HSE gives Y4Sn2N [I4/mmm, #139] a calculated band-gap energy of 0.0 eV.
HLE17 gives Cd3Mg2Se5 [R3m, #160] (+2.4% shear, axes [1-100] and [11-20]) a calculated band-gap energy of 1.9 eV.
r2SCAN+rVV10 predicts that RbMgBiCl6 [P312, #149] has a calculated band-gap energy of 4.4 eV.
HSE predicts that YAg2In4 [P4/mmm, #123] (in the unit cell of ScAg2In4) has a calculated band-gap energy of 0.0 eV.
GW (G0W0@PBE) gives SiSn [P63mc, #186] a calculated band-gap energy of 0.6 eV.
HSE predicts that Y2HfO3 [I4/mmm, #139] has a calculated band-gap energy of 0.0 eV.
HSE06+D3 predicts that C2INO [P-1, #2] (8 GPa) has a calculated band-gap energy of 1.7 eV.
optPBE-vdW predicts that SrTiF5 [C2/c, #15] (6 GPa) has a calculated band-gap energy of 0.4 eV.
HSE predicts that TiRuGe [P-62m, #189] has a calculated band-gap energy of 0.0 eV.
r2SCAN+D3(BJ) gives MgZn3S2Se2 [R3m] (+1% uniaxial strain along [0001]) a calculated band-gap energy of 2.1 eV.
DSH gives Cs2SeF2Br4 [I4/mmm, #139] a calculated band-gap energy of 3.8 eV.
HSE predicts that ScAgTe2 [R3m, #160] has a calculated band-gap energy of 1.0 eV.